We ran PBEsol+DMFT on monoclinic Pd5Ni4 (C2/m) and found that its largest long-lived d-shell local moment in the paramagnetic state is 0.661 Bohr magnetons, its largest instantaneous d-electron local moment is 1.052 Bohr magnetons and its quasiparticle mass enhancement factor m*/m_b is 2.467.

We ran PBEsol+DMFT on tetragonal Pd5Ag2Te (I4mm) and found that its largest long-lived d-shell local moment in the paramagnetic state is 0.030 Bohr magnetons, its largest instantaneous d-electron local moment is 0.626 Bohr magnetons and its quasiparticle mass enhancement factor m*/m_b is 1.043.

We ran PBEsol+DMFT on orthorhombic Co4CO (Fdd2) and found that its largest long-lived d-shell local moment in the paramagnetic state is 0.880 Bohr magnetons, its largest instantaneous d-electron local moment is 1.657 Bohr magnetons and its quasiparticle mass enhancement factor m*/m_b is 2.225.

When monoclinic Hf2Fe7 (C2/m) is calculated with PBEsol+DMFT, the largest long-lived d-shell local moment in the paramagnetic state is 1.274 Bohr magnetons, the largest instantaneous d-electron local moment is 2.133 Bohr magnetons and the quasiparticle mass enhancement factor m*/m_b is 2.546.

When orthorhombic Sc4NbP5 (Immm) is calculated with PBEsol+DMFT, the largest long-lived d-shell local moment in the paramagnetic state is 0.175 Bohr magnetons, the largest instantaneous d-electron local moment is 1.745 Bohr magnetons and the quasiparticle mass enhancement factor m*/m_b is 1.086.

We ran PBEsol+DMFT on rhombohedral FeCoNi3 (R3m) (at a pressure of 8 GPa) and found that its largest long-lived d-shell local moment in the paramagnetic state is 1.774 Bohr magnetons and its largest instantaneous d-electron local moment is 2.363 Bohr magnetons.

When cubic NbCo4Pt (F-43m) (biaxially strained by +3% in the (001) plane) is calculated with PBEsol+DMFT, the largest long-lived d-shell local moment in the paramagnetic state is 0.637 Bohr magnetons, the largest instantaneous d-electron local moment is 1.744 Bohr magnetons and the quasiparticle mass enhancement factor m*/m_b is 1.888.

We ran PBEsol+DMFT on Fe3CoPt2Ni2 (Pmmm) (-1.5% uniaxial strain along [100]) and found that its largest long-lived d-shell local moment in the paramagnetic state is 2.411 Bohr magnetons and its largest instantaneous d-electron local moment is 2.696 Bohr magnetons.